According to r²SCAN+rVV10, SiMe3(NMe2) adsorbed on Ru(0001), with a quarter layer of O in hcp hollows (2×2) (coverage 0.99 per nm², intact) has a net Bader charge of the adsorbate of 0.13 e and a work function shift upon adsorption of -1.27 eV.
According to rev-vdW-DF2, C$_2$H$_5$ adsorbed on the Mo(110) surface has a net Bader charge of the adsorbate of -0.49 e, an adsorbate-induced work function change, one adsorbate per 1.12 nm² of -0.55 eV and an upper end of the adsorbate's harmonic vibrational spectrum of 3032 cm⁻¹.
At the rev-vdW-DF2 level, CCCCC/CoAl(110) with mixed Al/Co termination shows a net Bader charge of the adsorbate of -2.44 e, an adsorbate-induced work function change, one adsorbate per 0.91 nm² of 0.11 eV and an upper end of the adsorbate's harmonic vibrational spectrum of 1623 cm⁻¹.
At the r²SCAN+rVV10 level, SiCl4 adsorbed on bare Si(111), with adatoms and rest atoms (2×2) (coverage 0.65 per nm², intact) (remark: at best metastable, as a reacted form is lower in r2SCAN+rVV10) shows a net Bader charge of the adsorbate of -0.07 e and an E$_{vac}$(after adsorption) − E$_{vac}$(before adsorption) of -0.05 eV.